DFT results

According to HSE06, Ca$_4$InSb in P4/mmm has an electronic density of states near the Fermi level (within about 0.4 eV) of 0.240 states/eV per atom.